Calculated properties

Task: estimate the r²SCAN+rVV10 with HSE06 band edges result for the CoSi2(110) (Fm-3m)/Mg2V2O7(001) (P-1) interface (remark: this method failed a lab check: a barrier's change between two metals on one substrate).
Answer: n-SBH 0.56 eV and p-SBH 3.66 eV

Task: estimate the r²SCAN+rVV10 with HSE06 band edges result for the NiAl(111) (Pm-3m)/La2O2S(0001) (P-3m1) interface (remark: this method failed a lab check: a barrier's change between two metals on one substrate).
Answer: n-SBH 0.49 eV and p-SBH 3.60 eV